| compound | space group | system | functional | remark | result |
|---|---|---|---|---|---|
| Bi3TaO7 | C222_1 | tungsten replacing tantalum (WTa), 1 of 4 replaced | SOGGA | - | M_tot per cell 0.999 μ_B |
| Y2Pt2Bi(1 0 0) surface | P4/mbm | 7.9 Å thick | HSE03+SOC | - | work function 3.41 eV |
| Mg2CdZn5O8 | Pm | - | SevenNet-l3i5 (machine-learned potential) | - | K0 122 GPa |
| Fe6Ga4Si3Ge5 | Amm2 | - | hybrid DFT (HSE06) | doubtful: it includes the strain energy of another functional's geometry | ΔHf 0.29 eV atom⁻¹ |
| CrPt12Pd3 | P4/mmm | iron replacing platinum (FePt) (site 2 of 5), with 8.33% iron | hybrid DFT (HSE06) | - | density of states within about 0.4 eV of the Fermi energy 0.579 states/eV per atom; spin polarization near the Fermi level -6.02 %; M_tot per cell 10.97 μ_B; max. atomic spin moment ms 3.814 μ_B |
| IrCuO4(1 1 0) surface | I4_1md | 4.4 Å thick | PBEsol+DMFT | - | highest long-lived on-site d-electron moment in the paramagnetic (PM) phase 0.594 μ_B; largest instantaneous d-shell magnetic moment 0.927 μ_B; ratio of the quasiparticle effective mass to the band mass 2.162 |
| HgZn7S4Te4 | P3m1 | phosphorus replacing tellurium (PTe) (site 4 of 4), 1 of 12 replaced | hybrid DFT (HSE06) | - | calculated largest gap near EF 0.443 eV; calculated energy gap between occupied and unoccupied states 0.000 eV |
| InSiS3 | P-31m | - | rSCAN | - | calculated largest gap near EF 1.639 eV; calculated energy gap between occupied and unoccupied states 1.639 eV |